Relaxed structures from a DFT study of interstitial Ni at the C core of the Frank partial of vacancy type in SiC (P63mc)

They can include metastable forms and reference structures, such as a clean host or a free molecule. Learned potentials proposed many of the starting structures, and made any amorphous part.

The defect in the dipole's cell (C360NiSi360, charge +1, net moment 1 μB), relaxed in r2SCAN:
721
Lattice="15.9459 -19.0004 0.0069 16.0182 19.0004 0.1043 0 0 12.3107" pbc="T T T"
Si 17.695 -13.529 0.028
C 17.713 -11.614 0.039
Si 15.938 -10.964 0.029
C 15.941 -9.072 0.037
C 14.211 -6.507 0.036
Si 7.285 -2.716 0.028
Si 3.538 0.342 0.014
Si 21.255 -10.836 0.054
C 21.254 -8.958 0.059
Si 19.473 -8.408 0.054
C 19.486 -6.526 0.066
Si 15.99 -5.932 0.055
Si 21.241 -5.845 0.071
C 16.04 -4.062 0.074
C 21.256 -3.983 0.086
Si 12.57 -3.378 0.052
Si 17.798 -3.433 0.088
C 17.862 -1.561 0.119
C 12.615 -1.535 0.098
Si 10.855 -0.945 0.108
Si 16.12 -0.939 0.111
Si 21.351 -0.909 0.135
C 10.896 0.862 0.107
C 16.097 0.927 0.135
Si 14.359 1.541 0.122
C 8.944 2.955 0.052
C 14.268 3.403 0.102
C 19.473 3.417 0.129
Si 10.71 3.784 0.08
Si 21.232 3.978 0.134
Si 16.012 4.054 0.11
C 10.673 5.631 0.075
Si 7.096 5.808 0.051
C 21.26 5.836 0.106
C 15.994 5.927 0.099
Si 12.449 6.389 0.084
Si 17.759 6.567 0.104
C 7.12 7.701 0.056
C 12.466 8.265 0.079
C 17.764 8.46 0.095
Si 10.66 8.704 0.069
Si 15.991 9.08 0.088
Ni 7.658 -0.446 0.153
Si 19.521 1.549 0.186
C 21.258 0.917 0.278
C 25.259 0.459 1.36
Si 6.23 0.624 1.44
C 16.77 -16.737 1.54
C 13.226 -14.048 1.533
Si 15.021 -13.487 1.55
C 9.728 -11.134 1.535
C 7.949 -8.451 1.526
Si 11.529 -8.205 1.547
C 6.177 -5.756 1.518
Si 8.02 -5.459 1.503
C 8.116 -3.67 1.459
C 2.681 -2.876 1.516
Si 4.537 -2.28 1.515
Si 24.225 -1.099 1.542
Si 0.781 0.338 1.522
Si 27.183 0.526 1.508
C 18.603 -14.164 1.569
Si 20.379 -13.446 1.582
C 15.042 -11.573 1.564
C 20.392 -11.533 1.59
Si 18.597 -10.964 1.581
Si 13.286 -10.844 1.553
C 18.599 -9.071 1.589
C 13.279 -8.958 1.561
C 23.928 -8.716 1.602
Si 16.83 -8.448 1.581
Si 22.122 -8.273 1.6
C 16.851 -6.562 1.593
C 22.124 -6.411 1.608
C 11.55 -6.332 1.554
Si 13.357 -5.864 1.575
Si 18.614 -5.923 1.605
Si 23.874 -5.691 1.602
C 18.65 -4.054 1.623
C 13.417 -4.012 1.594
C 23.849 -3.874 1.599
Si 15.189 -3.427 1.612
Si 20.398 -3.394 1.63
Si 9.924 -3.288 1.563
Si 25.504 -2.964 1.599
C 29.124 -2.927 1.592
C 15.249 -1.558 1.635
Si 13.508 -0.939 1.625
C 4.51 -0.286 1.576
C 30.894 -0.3 1.599
C 13.489 0.911 1.639
Si 11.732 1.482 1.629
C 6.248 2.524 1.557
C 27.357 2.511 1.591
Si 2.639 2.915 1.552
Si 29.177 3.021 1.616
C 11.63 3.308 1.621
Si 7.997 3.393 1.607
Si 23.863 3.784 1.584
Si 13.379 3.984 1.631
C 8.01 5.28 1.601
C 23.921 5.626 1.601
C 13.351 5.838 1.626
C 18.625 5.925 1.646
Si 25.744 5.975 1.621
Si 9.765 6.135 1.612
Si 15.112 6.536 1.634
Si 20.403 6.493 1.644
C 9.793 8.01 1.609
Si 7.979 8.413 1.598
C 15.119 8.424 1.627
C 20.411 8.373 1.635
Si 23.987 8.672 1.627
Si 13.33 8.953 1.618
Si 18.655 9.071 1.634
C 13.326 10.851 1.61
C 18.651 10.972 1.629
Si 11.519 11.315 1.602
Si 22.196 11.352 1.629
Si 16.871 11.639 1.619
C 11.508 13.228 1.596
C 16.868 13.567 1.612
Si 13.233 14.097 1.597
Si 18.672 14.185 1.617
Si 14.987 16.761 1.599
C 9.897 -1.466 1.684
C 20.483 -1.536 1.666
Si 18.723 -0.934 1.661
C 18.676 0.928 1.711
Si 16.939 1.56 1.672
C 16.875 3.436 1.65
C 22.076 3.351 1.679
Si 18.624 4.051 1.663
C 8.38 -1.162 1.932
Si 22.154 1.509 1.857
C 8.003 0.228 2.015
Si 24.471 1.266 2.843
Si 7.42 -2.702 2.87
Si 5.372 -4.962 3.047
C 5.479 -2.955 3.029
C 14.031 -16.692 3.051
Si 15.857 -16.087 3.074
C 15.903 -14.164 3.089
Si 17.695 -13.528 3.106
Si 12.374 -13.316 3.072
C 17.713 -11.613 3.117
C 12.385 -11.408 3.089
Si 15.937 -10.964 3.107
Si 21.255 -10.835 3.132
Si 10.639 -10.613 3.078
C 15.941 -9.072 3.116
C 21.254 -8.957 3.135
C 10.619 -8.734 3.087
Si 14.185 -8.383 3.106
Si 19.473 -8.408 3.131
Si 24.805 -8.015 3.142
Si 8.866 -7.946 3.074
C 14.21 -6.506 3.117
C 19.486 -6.526 3.143
C 8.878 -6.082 3.07
C 24.809 -6.148 3.141
Si 15.99 -5.931 3.132
Si 21.241 -5.845 3.149
Si 10.7 -5.686 3.11
Si 26.532 -5.252 3.141
C 16.038 -4.061 3.149
C 10.775 -3.843 3.141
Si 12.578 -3.386 3.139
Si 22.994 -3.304 3.136
C 26.501 -3.325 3.138
Si 28.169 -2.327 3.124
C 23.152 -1.41 3.11
C 1.722 -0.302 3.065
C 28.06 -0.272 3.073
Si 3.556 0.352 3.096
Si 29.954 0.357 3.125
C 10.91 0.86 3.147
C 3.563 2.288 3.099
Si 5.341 3.041 3.116
C 24.684 3.082 3.104
Si 26.532 3.309 3.136
C 5.348 4.968 3.127
Si 7.096 5.809 3.14
C 7.119 7.702 3.138
Si 10.66 8.704 3.149
C 10.669 10.582 3.141
Si 14.185 11.562 3.148
C 14.166 13.503 3.139
Si 15.951 14.198 3.146
C 15.93 16.129 3.141
C 21.256 -3.983 3.163
Si 17.797 -3.433 3.163
C 17.861 -1.561 3.189
C 12.664 -1.544 3.165
Si 10.938 -0.945 3.155
Si 16.117 -0.939 3.175
Si 21.352 -0.909 3.211
C 16.091 0.926 3.195
Si 9.096 1.098 3.236
Si 14.35 1.54 3.169
C 8.945 2.94 3.171
C 14.266 3.402 3.168
C 19.474 3.417 3.206
Si 10.704 3.777 3.158
Si 21.232 3.979 3.213
Si 16.011 4.053 3.182
C 26.593 5.227 3.159
C 10.673 5.628 3.153
C 21.261 5.836 3.185
C 15.994 5.927 3.175
Si 23.062 6.304 3.153
Si 12.448 6.388 3.162
Si 17.758 6.567 3.181
C 23.069 8.172 3.168
C 12.466 8.264 3.157
C 17.764 8.461 3.173
Si 21.317 8.927 3.175
Si 15.991 9.081 3.165
C 21.307 10.813 3.175
C 15.983 10.987 3.157
Si 19.556 11.585 3.164
C 19.57 13.522 3.158
Si 17.76 16.768 3.153
Si 19.523 1.55 3.262
C 21.259 0.917 3.355
C 25.257 0.459 4.438
C 8.089 -3.441 4.526
C 16.765 -16.737 4.616
C 18.599 -14.161 4.647
C 13.225 -14.047 4.611
Si 15.021 -13.487 4.628
C 15.041 -11.572 4.642
C 9.726 -11.13 4.615
Si 13.285 -10.842 4.632
C 13.278 -8.956 4.641
C 7.948 -8.436 4.614
Si 11.529 -8.199 4.635
C 6.197 -5.699 4.596
Si 8.02 -5.322 4.574
C 2.681 -2.88 4.581
Si 4.526 -2.273 4.58
Si 24.224 -1.099 4.62
Si 0.771 0.338 4.591
Si 27.182 0.526 4.585
Si 2.631 2.918 4.63
Si 20.37 -13.428 4.658
C 20.387 -11.522 4.667
Si 18.594 -10.959 4.659
C 18.597 -9.068 4.667
C 23.929 -8.716 4.68
Si 16.83 -8.446 4.659
Si 22.122 -8.273 4.678
C 16.851 -6.56 4.67
C 22.124 -6.411 4.686
C 11.551 -6.327 4.653
Si 13.359 -5.861 4.66
Si 18.614 -5.923 4.682
Si 23.874 -5.691 4.68
C 18.65 -4.053 4.699
C 13.422 -4.009 4.681
C 23.848 -3.874 4.677
Si 15.196 -3.428 4.692
Si 20.398 -3.393 4.707
Si 9.893 -3.113 4.658
Si 25.504 -2.963 4.677
C 29.124 -2.927 4.669
C 15.272 -1.561 4.71
C 20.483 -1.536 4.741
C 10.014 -1.257 4.744
Si 13.544 -0.937 4.695
Si 18.723 -0.934 4.734
C 4.445 -0.312 4.652
C 30.889 -0.3 4.673
C 13.524 0.91 4.698
Si 11.783 1.485 4.674
Si 16.935 1.559 4.74
C 6.292 2.444 4.66
C 27.357 2.511 4.669
Si 29.177 3.021 4.694
C 11.647 3.307 4.684
Si 8.004 3.39 4.694
C 16.873 3.435 4.724
Si 23.863 3.784 4.662
Si 13.388 3.985 4.703
Si 18.622 4.05 4.739
C 8.005 5.277 4.689
C 23.921 5.626 4.68
C 13.355 5.838 4.702
C 18.625 5.925 4.723
Si 25.743 5.978 4.7
Si 9.766 6.129 4.691
Si 15.114 6.537 4.711
Si 20.402 6.495 4.722
C 9.793 8.006 4.688
Si 7.979 8.413 4.678
C 15.119 8.424 4.704
C 20.41 8.375 4.715
Si 23.987 8.682 4.711
Si 13.33 8.951 4.696
Si 18.655 9.075 4.709
C 13.326 10.851 4.687
C 18.652 10.979 4.702
Si 11.519 11.315 4.68
Si 22.212 11.384 4.706
Si 16.871 11.64 4.695
C 11.508 13.228 4.674
C 16.869 13.567 4.686
Si 13.233 14.097 4.674
Si 18.673 14.188 4.692
Si 14.988 16.761 4.674
C 8.805 -0.266 4.793
C 18.673 0.928 4.783
C 22.076 3.351 4.757
Si 22.152 1.509 4.936
Si 6.113 0.523 5.075
C 7.515 -0.718 5.157
Si 24.47 1.266 5.922
Si 7.255 -2.567 5.98
C 14.03 -16.692 6.129
Si 8.857 -7.893 6.149
C 8.859 -5.991 6.145
Si 5.348 -4.95 6.131
C 5.404 -2.972 6.119
C 1.682 -0.309 6.141
Si 15.856 -16.088 6.153
C 15.902 -14.164 6.168
Si 17.693 -13.528 6.185
Si 12.372 -13.312 6.15
C 17.712 -11.613 6.195
C 12.381 -11.402 6.167
Si 15.937 -10.963 6.185
Si 21.253 -10.834 6.211
Si 10.632 -10.603 6.157
C 15.941 -9.071 6.194
C 21.254 -8.957 6.214
C 10.606 -8.717 6.165
Si 14.186 -8.381 6.184
Si 19.473 -8.406 6.209
Si 24.806 -8.015 6.22
C 14.214 -6.505 6.196
C 19.486 -6.524 6.22
C 24.81 -6.148 6.218
Si 15.993 -5.931 6.21
Si 21.241 -5.845 6.226
Si 10.689 -5.621 6.18
Si 26.533 -5.252 6.219
C 16.044 -4.061 6.228
C 21.256 -3.982 6.24
C 10.748 -3.752 6.209
Si 12.58 -3.366 6.22
Si 17.802 -3.432 6.241
Si 22.994 -3.303 6.214
C 26.501 -3.325 6.215
Si 28.169 -2.328 6.201
C 12.726 -1.535 6.249
C 23.149 -1.409 6.188
C 28.059 -0.272 6.151
Si 3.483 0.335 6.176
Si 29.954 0.357 6.203
C 11.051 0.904 6.236
Si 14.366 1.542 6.245
C 3.554 2.287 6.173
C 8.953 2.884 6.224
Si 5.329 3.083 6.187
C 24.684 3.081 6.182
Si 26.532 3.31 6.214
C 14.269 3.403 6.245
Si 10.725 3.758 6.23
C 5.338 4.989 6.191
C 26.592 5.228 6.237
C 10.676 5.613 6.229
Si 7.094 5.814 6.218
Si 23.061 6.306 6.23
Si 12.451 6.383 6.239
C 7.118 7.705 6.217
C 23.067 8.175 6.245
C 12.466 8.26 6.234
C 17.764 8.462 6.248
Si 10.661 8.702 6.226
Si 21.318 8.939 6.25
Si 15.991 9.082 6.242
C 10.669 10.58 6.219
C 21.311 10.833 6.247
C 15.983 10.987 6.233
Si 14.185 11.561 6.225
Si 19.552 11.587 6.241
C 14.165 13.502 6.215
C 19.559 13.517 6.235
Si 15.95 14.195 6.222
C 15.927 16.124 6.216
Si 17.755 16.761 6.229
C 17.87 -1.561 6.267
Si 11.037 -0.893 6.251
Si 16.132 -0.939 6.253
Si 21.348 -0.909 6.289
C 16.101 0.926 6.271
Si 9.263 1.061 6.306
Si 19.516 1.548 6.339
C 19.471 3.417 6.284
Si 21.231 3.978 6.29
Si 16.013 4.053 6.26
C 21.26 5.836 6.262
C 15.995 5.927 6.252
Si 17.759 6.568 6.258
C 21.254 0.917 6.432
C 25.257 0.458 7.516
Si 6.097 0.601 7.462
C 16.763 -16.739 7.695
C 18.598 -14.164 7.726
C 13.225 -14.046 7.688
Si 15.019 -13.486 7.706
Si 20.37 -13.438 7.744
C 15.039 -11.57 7.719
C 20.387 -11.528 7.747
C 9.723 -11.128 7.691
Si 18.594 -10.96 7.738
Si 13.283 -10.838 7.709
C 18.598 -9.069 7.744
C 13.275 -8.95 7.717
C 7.947 -8.422 7.68
Si 16.831 -8.446 7.737
Si 11.525 -8.186 7.703
C 16.853 -6.56 7.749
C 11.545 -6.308 7.71
Si 13.359 -5.857 7.732
C 6.188 -5.681 7.677
Si 7.995 -5.241 7.671
C 8.022 -3.289 7.661
Si 9.854 -3.026 7.734
C 2.667 -2.883 7.667
C 29.124 -2.929 7.746
Si 4.507 -2.279 7.682
Si 24.223 -1.099 7.697
C 4.425 -0.308 7.72
Si 0.763 0.335 7.679
Si 27.182 0.525 7.664
C 6.255 2.513 7.73
C 27.357 2.51 7.746
Si 2.631 2.914 7.713
Si 23.862 3.784 7.739
C 23.93 -8.716 7.757
Si 22.122 -8.273 7.755
C 22.125 -6.411 7.764
Si 18.615 -5.922 7.761
Si 23.874 -5.691 7.758
C 18.651 -4.052 7.778
C 13.424 -4.007 7.753
C 23.848 -3.874 7.754
Si 15.201 -3.427 7.769
Si 20.399 -3.393 7.786
Si 25.503 -2.963 7.755
C 15.297 -1.562 7.792
C 20.482 -1.536 7.822
C 10.032 -1.173 7.793
Si 13.58 -0.932 7.785
Si 18.721 -0.935 7.817
C 30.884 -0.303 7.754
C 8.898 0 7.809
C 13.568 0.914 7.79
Si 11.843 1.504 7.787
Si 16.931 1.557 7.825
Si 29.176 3.021 7.772
C 11.659 3.317 7.775
Si 8.004 3.369 7.762
C 16.87 3.434 7.805
C 22.075 3.35 7.834
Si 13.397 3.99 7.786
Si 18.621 4.05 7.818
C 8.011 5.262 7.755
C 23.921 5.626 7.756
C 13.36 5.841 7.781
C 18.624 5.925 7.8
Si 25.742 5.979 7.776
Si 9.769 6.121 7.767
Si 15.117 6.538 7.788
Si 20.402 6.495 7.797
C 9.794 8.001 7.763
Si 7.98 8.413 7.754
C 15.12 8.425 7.781
C 20.409 8.377 7.787
Si 23.987 8.69 7.782
Si 13.33 8.95 7.773
Si 18.653 9.073 7.785
C 13.326 10.85 7.764
C 18.649 10.975 7.778
Si 11.519 11.314 7.757
Si 22.214 11.397 7.784
Si 16.869 11.638 7.772
C 11.508 13.227 7.751
C 16.863 13.564 7.764
Si 13.232 14.096 7.751
Si 18.664 14.183 7.773
Si 14.986 16.759 7.753
C 18.669 0.927 7.865
Si 22.15 1.508 8.012
C 7.537 -0.217 8.311
Si 24.47 1.265 9
C 14.03 -16.693 9.207
Si 15.855 -16.088 9.231
C 15.901 -14.164 9.245
Si 12.372 -13.313 9.227
C 12.381 -11.403 9.243
Si 10.632 -10.604 9.23
C 10.607 -8.718 9.234
Si 8.857 -7.899 9.215
C 8.857 -6.001 9.206
Si 10.687 -5.624 9.238
Si 5.331 -4.969 9.22
C 10.746 -3.76 9.249
C 5.371 -3.009 9.226
C 1.699 -0.309 9.22
C 28.059 -0.273 9.23
Si 17.692 -13.528 9.262
C 17.711 -11.613 9.272
Si 15.936 -10.963 9.262
Si 21.254 -10.833 9.287
C 15.941 -9.071 9.27
C 21.254 -8.956 9.291
Si 14.186 -8.38 9.259
Si 19.473 -8.407 9.287
Si 24.806 -8.015 9.297
C 14.214 -6.504 9.27
C 19.486 -6.525 9.299
C 24.81 -6.148 9.296
Si 15.993 -5.93 9.288
Si 21.242 -5.845 9.304
Si 26.533 -5.252 9.296
C 16.043 -4.061 9.308
C 21.256 -3.983 9.319
Si 12.58 -3.368 9.287
Si 17.801 -3.432 9.321
Si 22.994 -3.303 9.292
C 26.501 -3.326 9.292
Si 7.215 -2.616 9.317
Si 28.169 -2.328 9.279
C 12.742 -1.54 9.317
C 23.15 -1.409 9.266
Si 11.057 -0.896 9.318
Si 16.124 -0.94 9.347
Si 3.526 0.336 9.259
Si 29.953 0.356 9.284
C 11.109 0.905 9.344
Si 9.333 1.085 9.348
C 3.554 2.28 9.253
C 8.97 2.897 9.302
Si 5.337 3.033 9.278
C 24.684 3.081 9.259
Si 26.532 3.309 9.291
C 14.267 3.402 9.333
Si 10.727 3.764 9.317
Si 16.012 4.052 9.342
C 5.342 4.969 9.277
C 26.592 5.227 9.313
C 10.679 5.617 9.309
Si 7.09 5.807 9.287
C 21.26 5.835 9.338
C 15.995 5.926 9.331
Si 23.061 6.304 9.303
Si 12.453 6.385 9.318
Si 17.758 6.567 9.336
C 7.118 7.702 9.288
C 23.066 8.173 9.313
C 12.467 8.262 9.312
C 17.763 8.46 9.325
Si 10.661 8.702 9.302
Si 21.316 8.935 9.322
Si 15.991 9.081 9.32
C 10.669 10.58 9.296
C 21.307 10.827 9.318
C 15.981 10.985 9.311
Si 14.184 11.56 9.302
Si 19.546 11.578 9.318
C 14.162 13.501 9.293
C 19.545 13.502 9.315
Si 15.946 14.193 9.301
C 15.923 16.123 9.296
Si 17.749 16.761 9.313
C 17.866 -1.561 9.354
Si 21.349 -0.909 9.368
C 16.098 0.925 9.366
Si 14.363 1.54 9.352
Si 19.517 1.548 9.418
C 19.471 3.417 9.362
Si 21.23 3.978 9.367
C 21.254 0.917 9.51
C 7.443 -0.686 9.736
C 8.76 -0.313 10.622
C 25.258 0.458 10.594
C 7.945 -8.443 10.747
Si 27.183 0.525 10.742
C 16.764 -16.738 10.773
C 18.598 -14.162 10.801
C 13.225 -14.047 10.765
Si 15.02 -13.487 10.783
Si 20.371 -13.431 10.811
C 15.041 -11.572 10.797
C 20.387 -11.523 10.822
C 9.726 -11.132 10.766
Si 18.594 -10.959 10.814
Si 13.285 -10.842 10.785
C 18.597 -9.068 10.822
C 13.278 -8.955 10.792
C 23.929 -8.717 10.834
Si 16.83 -8.446 10.814
Si 22.122 -8.273 10.833
Si 11.529 -8.198 10.772
C 16.852 -6.561 10.826
C 22.125 -6.411 10.842
C 11.551 -6.325 10.769
Si 13.359 -5.86 10.806
Si 18.615 -5.923 10.839
C 6.18 -5.721 10.755
Si 23.874 -5.691 10.835
Si 8.005 -5.341 10.761
C 13.422 -4.007 10.827
C 23.849 -3.875 10.832
C 8.058 -3.475 10.767
Si 15.195 -3.427 10.847
Si 9.869 -3.12 10.789
Si 25.504 -2.964 10.832
C 2.652 -2.897 10.753
C 29.124 -2.928 10.825
Si 4.486 -2.311 10.775
C 9.995 -1.276 10.788
Si 24.224 -1.099 10.775
C 4.439 -0.334 10.789
C 30.891 -0.302 10.833
Si 0.776 0.336 10.754
C 6.285 2.406 10.784
C 27.357 2.51 10.824
Si 2.631 2.915 10.785
Si 29.176 3.021 10.849
Si 7.989 3.378 10.817
Si 23.862 3.784 10.816
C 8.004 5.272 10.822
C 23.92 5.626 10.832
Si 9.764 6.128 10.84
C 9.793 8.005 10.839
Si 7.979 8.412 10.829
C 13.326 10.85 10.842
Si 11.519 11.314 10.835
C 11.508 13.227 10.829
C 16.857 13.559 10.843
Si 13.233 14.096 10.829
Si 14.987 16.759 10.833
C 18.651 -4.053 10.857
Si 20.399 -3.393 10.864
C 15.264 -1.56 10.885
C 20.483 -1.536 10.901
Si 13.53 -0.938 10.887
Si 18.722 -0.934 10.897
Si 6.221 0.348 10.925
C 13.538 0.91 10.904
C 18.673 0.928 10.946
Si 11.802 1.489 10.907
Si 16.934 1.559 10.91
C 11.65 3.31 10.871
C 16.872 3.435 10.885
C 22.075 3.351 10.911
Si 13.39 3.987 10.871
Si 18.622 4.05 10.896
C 13.356 5.84 10.86
C 18.624 5.925 10.878
Si 25.743 5.977 10.853
Si 15.115 6.537 10.867
Si 20.402 6.493 10.874
C 15.12 8.424 10.86
C 20.41 8.373 10.862
Si 23.986 8.678 10.853
Si 13.33 8.952 10.851
Si 18.653 9.069 10.863
C 18.646 10.968 10.856
Si 22.205 11.372 10.861
Si 16.867 11.634 10.85
Si 18.656 14.171 10.854
Si 22.152 1.508 11.089
Si 24.471 1.266 12.077
C 14.031 -16.692 12.285
Si 15.858 -16.088 12.309
C 15.903 -14.164 12.323
Si 12.374 -13.316 12.305
C 12.385 -11.409 12.321
Si 10.639 -10.615 12.308
C 10.62 -8.738 12.311
Si 14.185 -8.383 12.337
Si 8.866 -7.954 12.288
C 8.88 -6.095 12.272
Si 10.696 -5.683 12.306
Si 5.332 -4.996 12.297
C 10.77 -3.834 12.308
C 5.388 -3.054 12.299
C 23.151 -1.409 12.344
C 1.712 -0.308 12.303
C 28.061 -0.272 12.307
Si 9.092 1.135 12.344
C 3.559 2.285 12.322
Si 5.338 3.055 12.313
C 24.683 3.081 12.337
C 5.346 4.976 12.335
Si 24.805 -8.015 12.375
C 24.81 -6.148 12.374
Si 26.533 -5.252 12.374
Si 22.994 -3.304 12.369
C 26.502 -3.326 12.37
Si 28.169 -2.327 12.357
Si 29.957 0.357 12.361
Si 26.532 3.309 12.369
C 26.592 5.226 12.391
Si 23.062 6.302 12.382
C 23.069 8.17 12.393
Si 21.315 8.924 12.4
C 10.669 10.582 12.373
C 21.302 10.808 12.396
C 15.983 10.985 12.391
Si 14.185 11.561 12.381
Si 19.543 11.571 12.396
C 14.164 13.502 12.372
C 19.541 13.49 12.391
Si 15.948 14.194 12.381
C 15.925 16.125 12.377
Si 17.753 16.761 12.394
